| Compound | Symmetry | System | Functional | Remark | Result |
|---|---|---|---|---|---|
| Cr2Se2Te | - | two-dimensional crystal, 0°-stacked bilayer with Te directly above non-interfacial Se | LDA+U | doubtful | WF 5.88 eV |
| I6MgSn2 | P-31m, #162 | - | PBEsol+D3(BJ) | - | electron effective mass 0.26 m0 |
| MgSe4Sn2Zn | Pm, #6 | superlattice, 1/1 stacking | DFT (PBE) | - | electron effective mass 0.28 m0 |
| NbTaW4 | Cmmm, #65 | superlattice, 1/1 stacking | r2SCAN meta-GGA | - | calculated E_gap 0.00 eV |
| CuAu-ordered AlGaN2 | P-4m2, #115 | superlattice, 1/1 stacking | r2SCAN meta-GGA | - | electron effective mass 0.26 m0 |
| SSeTe2VW | P3m1, #156 | superlattice, 1/1 stacking | vdW-DF-C09 | - | D(E) averaged from about 0.4 eV below to about 0.4 eV above EF 0.323 states/eV per atom; spin polarization around the Fermi energy -25.32 %; maximum atom-resolved spin moment 0.853 μB |
| FeW | Pm-3m, #221 | superlattice, 1/1 stacking | EAM (force field) | - | V/N 13.5 A^3/atom |
| MoTe2 | - | sheet, two layers, turned 180°, Te over a hollow | DFT (PBE) | - | calculated E_gap 1.05 eV |